Computed values

- Te4 Ti1 Zr1, nanosheet: PBE work function Φ 4.82 eV
- Ag1 N1 O2 [Imm2, orthorhombic], nanosheet, N = 3 layers: LDA VBM depth below vacuum 6.40 eV
- Mg3ZnCd2Te6 [Cm], (010) surface, 6.8 Å film: HSE06@PBE calculated bandgap energy 2.61 eV
- rutile-type RuO2, (001) face, t_film = 6.2 Å: PBE (remark: doubtful: it includes the strain energy of another functional's geometry) surface energy σ 1.73 J/m^2
- Eu1 Gd1 O2 [R3m, rhombohedral], (11-20) face, t_film = 5.7 Å: PBE maximum local spin moment 6.702 μ_B
- Co1 O3 Ti1 [R-3, rhombohedral], (0001) face, t_film = 18.4 Å: PBEsol DOS within ~0.2 eV of EF 0.689 states/eV per atom, spin polarisation near the Fermi level -100 %, maximum local spin moment 2.392 μ_B
- Br2 Ni1 [R-3m, rhombohedral], nanosheet, 1 monolayer: PBE+D3(BJ) mean nearest-neighbour distance 2.533 Å, thickness between the outermost atoms 2.829 Å, a 3.639 Å
- Ni1 Se1, (11-20) slab, roughly 10 Å in thickness, outermost Se sites occupied by Te: PBEsol mean nearest-neighbour distance 2.347 Å, thickness between the outermost atoms 8.867 Å, dNN between a substituted site and the rest of the film 2.476 Å